amorphous In-Ga-Zn oxide (In:Ga:Zn = 2:3:1), O atom (bonded to 1 In, 1 Ga and 2 Zn; 2.70 Å from the defect) at an O vacancy (charge +2; the missing O was bonded to 2 In, 1 Ga and 1 Zn; nearest metals In at 2.0 Å, Zn at 2.0 Å, In at 2.4 Å, Ga at 2.6 Å and Ga at 3.6 Å); DFT (r2SCAN) (remark: such values missed their lab check; a learned potential made the glass); C_Q(¹⁷O) 4.19 MHz; EFG tensor asymmetry 0.88